First-principles data

In-Ga-Zn oxide (amorphous, 1:1:4 metal atomic ratio), O atom (bonded to 1 In and 3 Zn; 3.36 Å from the defect) at an O vacancy holding one H (charge -1; as H on metal; the missing O was bonded to 4 Zn; nearest metals Zn at 1.9 Å, Zn at 2.1 Å, Zn at 2.1 Å, Zn at 2.8 Å and Zn at 3.0 Å) | LAK on r2SCAN geometries (remark: such values missed their lab check; a learned potential made the glass; it may ionize in a larger cell; metals trap two of the electrons, and in HSE06 such forms are almost never as stable as charge +1) | ¹⁷O NMR quadrupolar coupling parameter C_Q -2.96 MHz